Computed values

r2SCAN+SOC predicts that the (001) facet of CaLaSe₂ (space group I4₁/amd) (d_slab = 17.8 Å) (remark: doubtful) has an electron work function of 2.2 eV.
r2SCAN+rVV10 gives the (001) facet of Hf₃NiGe₂ (space group Pnma) (d_slab = 10.2 Å) an electron work function of 4.3 eV.